| formula | system | method | remark | Zr 3d5/2 BE (vs. E_vac of the adsorbate-free surface, one-point calibration to experiment) [eV] |
|---|---|---|---|---|
| hydroxyl-covered monoclinic ZrO2(-111) with a bridging OH density of 4.5 × 10¹⁴ cm⁻² | surface Zr atom (bonded to 6 O, and to Br of the adsorbate; 1.6 Å below the adsorbate-free surface's top heavy atom) beside intact adsorbed HBr, coverage 0.75 per nm² | r2SCAN ΔSCF on r2SCAN+rVV10 geometries | its lab check passed, but had no case like this; its calibration, in a metal, may not carry over; at best metastable, as a reacted form is lower; less sure for a transition metal in a compound | 185.89 |